| Formula | Symmetry | Method | Remark | net spin moment [μB/atom] |
|---|---|---|---|---|
| Tm2O2Se | I4/mmm | DFT (r2SCAN) | 4f moments left out | 0.00 |
| RbPbCl3 (rubidium lead trichloride) | R3c | r²SCAN+rVV10 | - | 0.00 |
| Na2LiBr3 | P-3m1 | DFT (r2SCAN) | - | 0.00 |
| LiCaCuZn3 | P-6m2 | DFT (r2SCAN) | - | 0.00 |
| Sr3Pd2 | P4/mbm | DFT (r2SCAN) | - | 0.00 |
| Ni3CdInS2 | R-3m | DFT (PBEsol) | - | 0.00 |
| ThCd3 | P6_3/mmc | DFT (r2SCAN) | - | 0.00 |
| ScPd2Si2 | I4/mmm | DFT (r2SCAN) | - | 0.00 |
| CaCl2 (calcium chloride) | Fm-3m | r²SCAN+rVV10 | - | 0.00 |
| YSiH | Cmcm | DFT (r2SCAN) | - | 0.00 |
| Sr3NiC6 | P6_3/m | DFT (r2SCAN) | - | 0.00 |
| LaYO2Te | P4/nmm | r²SCAN+rVV10 | - | 0.00 |
| NCl3 | P63 | optB86b-vdW | - | 0.00 |
| BiCuS2 | R-3m | hybrid DFT (HSE06) | - | 0.00 |
| CoRuP2 | Pmn2_1 | DFT (r2SCAN) | - | 0.00 |
| TeO3 (tellurium trioxide) | R-3c | hybrid DFT (HSE06) | - | 0.00 |
| KSnBO3 | P-3m1 | DFT (r2SCAN) | - | 0.00 |
| Li2Si6O13 | C2 | r²SCAN+rVV10 | - | 0.00 |
| NbSe2 (niobium diselenide) | P6_3/mmc | DFT (r2SCAN) | the magnetic order is undecided | 0.12 |
| PbCuScS3 | C2/m | DFT (r2SCAN) | - | 0.00 |
| KNaBe2Sb2 | P-6m2 | DFT (r2SCAN) | - | 0.00 |
| Mg(BH4)2 (magnesium borohydride) | P4_2nm | DFT (r2SCAN) | - | 0.00 |
| AcMgBiAs | I4/mmm | r²SCAN+rVV10 | the magnetic order is undecided | 0.14 |
| Ag2ZnTeI2 | P3m1 | DFT (r2SCAN) | - | 0.00 |
| Be2PtSe3 | P-3m1 | DFT (r2SCAN) | the magnetic order is undecided | 0.06 |
| ScBe2Ge2 | P-3m1 | DFT (r2SCAN) | - | 0.00 |
| K4CuCl3 | Pm-3m | r²SCAN+rVV10 | - | 0.00 |
| Pd4CuAl3 | Im-3m | DFT (PBEsol) | - | 0.00 |
| Os2SnGe2 | Pbcn | r²SCAN+rVV10 | - | 0.00 |
| Cu3In | Fm-3m | DFT (r2SCAN) | - | 0.00 |
| KLiBe2F6 | P4_2/n | r²SCAN+rVV10 | - | 0.00 |
| Zr3PdPt2Sn3 | P3m1 | r²SCAN+rVV10 | - | 0.00 |